Calculated properties

1. O-precovered Ru(0001) (0.25 ML, hcp sites, 2×2), surface Ru atom (bonded to 9 Ru, and to O of the adsorbate; 1.2 Å below the adsorbate-free surface's top heavy atom) beside the adsorbed product of the step MoO2Cl2 → MoO2Cl* + Cl*, surface coverage 0.99 nm⁻²: r2SCAN+rVV10 (remark: the product may have lower forms) shortest Ru–Ru bond length 2.56 Å, maximum Ru–Ru bond length 2.80 Å, bond length between surface Ru and adsorbate O 2.13 Å